harmonic transition-state theory on RPBE//rev-vdW-DF2 gives cyclo[CCCH2CHCHCHCHCH2](ads) → cyclo[CCCH2CHCHCHCHCH](ads) + H(ads) over Al/Cu-terminated θ-CuAl2(101) a log10 of the forward rate coefficient in s⁻¹ at 200 °C of 3.9, a log10 of the forward rate coefficient in s⁻¹ at 300 °C of 5.7, a log10 of the forward rate coefficient in s⁻¹ at 400 °C of 6.9 and a log₁₀(k_−1/s⁻¹), reverse step, per site with θ = 1 for each reacting adsorbate, T = 300 °C of 0.9.